tricopper arsenide [#220] / r²SCAN / energy of formation 0.00 eV per atom [measured: Cu3As (phase not stated): formation enthalpy = -11.715 kJ/mol (298.15 K)]
Rh$_4$GaGeAs$_2$ [#1] / r2SCAN+rVV10 / energy of formation -0.46 eV per atom